DFT results

- CdHg$_3$Mg$_4$S$_2$Se$_6$ [Cm, no. 8]: PBEsol E$_{mix}$ (ref. Cd$_2$Mg$_2$SSe$_3$ and Hg$_2$Mg$_2$SSe$_3$, both P3m1) -2.403 meV atom⁻¹